DFT results

formula & theory & remark & d$_{min}$(Rh–Si), adsorbate Rh to surface Si [Å] & shortest bond from adsorbate Rh to surface Rh [Å] & d$_{min}$(P–Rh), adsorbate P to surface Rh [Å] & longest rhodium-phosphorus bond length in the adsorbate [Å] & longest fluorine-phosphorus bond length in the adsorbate [Å] \\
\hline
Rh(PF3)4 adsorbed on Si-terminated MnP-type RhSi(011) (axes b < a < c) & rev-vdW-DF2 & some starts fell apart, so it may be short-lived & 2.58 & 2.97 & 2.38 & 2.53 & 1.74 \\